First-principles data

Substitutional W on the Al site in 2H-AlN (charge 0, spin 3/2, about Cs symmetry, nucleus: Al with 4 N at 1.88 to 1.89 Å, 3.23 Å from the atom with the most spin) was studied in PBEsol on HSE06 geometries (remark: the ground state is unsure; the isotropic part lacks core polarization), where its isotropic component of the aluminum-27 hyperfine interaction equals 16.4 MHz and its axial part b of the aluminum-27 hyperfine interaction (A∥ = A_iso + 2b) equals 1.12 MHz. An O atom (bonded to 1 In and 2 Zn; to 1 In and 3 Zn without the defect; 2.70 Å from the defect) at interstitial H (charge -1; as H on metal; nearest metals Zn at 1.6 Å, Zn at 1.7 Å, Zn at 2.8 Å, Zn at 2.8 Å and Ga at 3.0 Å) in amorphous In-Ga-Zn-O (In:Ga:Zn = 2:1:3) was studied in r2SCAN meta-GGA (remark: not checked against measurements; a learned potential made the glass; usually not the lowest form at this charge; without the cell's charged background, about 0.2 eV higher per unit of positive charge; with the core hole its sign may differ), where its O 1s BE shift (initial state only) vs. mean O BE of the defect-free film equals -0.26 eV and its initial-state chemical shift of the O 1s XPS binding energy from the same atom's defect-free value equals -0.11 eV. An O atom (bonded to 1 In and 2 Ga; to 2 In and 2 Ga without the defect; 3.63 Å from the defect) at an O vacancy holding one H (charge -1; as H on metal; the missing O was bonded to 1 In and 3 Ga; nearest metals Ga at 1.7 Å, Ga at 1.9 Å, Ga at 2.2 Å, In at 2.5 Å and Ga at 3.4 Å) in amorphous oxide of In and Ga in the atomic ratio 1:2 was studied in r2SCAN meta-GGA (remark: such values missed their lab check; a learned potential made the glass; it may ionize in a larger cell; metals trap two of the electrons, and in HSE06 such forms are almost never as stable as charge +1), where its nuclear quadrupole coupling constant C_Q of ¹⁷O equals 5.36 MHz and its quadrupolar asymmetry parameter η_Q equals 0.75. Within r2SCAN meta-GGA, interstitial Co in alpha-Al2O3 (R-3c) (charge -1) is found to have a net Bader charge of one oxygen atom located 2.5 Å from the centre of the defect of -1.68 e, a net Bader charge of one aluminum atom located 2.5 Å from the centre of the defect of 2.50 e, a net Bader charge of one oxygen atom located 2.6 Å from the centre of the defect of -1.67 e, an avg. Bader charge (2 O sites, 2.8 Å from defect center) of -1.68 e, a net Bader charge of one aluminum atom located 2.9 Å from the centre of the defect of 2.52 e and a net Bader charge of one oxygen atom located 2.9 Å from the centre of the defect of -1.69 e.